DFT results

ωB97X-D3(BJ) predicts that gaseous BCl2(dmae) (name: dichloro(2-dimethylaminoethoxy)borane) has a largest chlorine–boron–nitrogen bond angle of 111 °, a θ_min(Cl–B–O) of 113 °, a largest chlorine–boron–oxygen bond angle of 115 ° and an angle subtended at B by N and O of 100 °.